[r2SCAN+rVV10] InGa₂N₂As (#44): E_form = -0.21 eV atom⁻¹
[DFT-r2SCAN] Ba₄Ca₄Zn₃Cd (#8): E_form = -0.16 eV atom⁻¹
[DFT (LDA)] Sn₃Ge₃Se₄Te₂ (#8): E_form = -0.24 eV atom⁻¹
[LAK] Ta₂V₄RhNi (#6) (remark: doubtful: it includes the strain energy of another functional's geometry): E_form = -0.16 eV atom⁻¹
[DFT-r2SCAN] Sr3NbAl2O9 (P-3m1): E_form = -3.15 eV atom⁻¹
[AM05] Cd₂Zn₂Hg₂S₃Se₃ (#8): E_form = -0.49 eV atom⁻¹
[r2SCAN-L] Ru6Pt (R-3m) (remark: doubtful: it includes the strain energy of another functional's geometry): E_form = 0.09 eV atom⁻¹
[DFT-PBEsol] Ga₃BN₂P₂ (#156): E_form = -0.29 eV atom⁻¹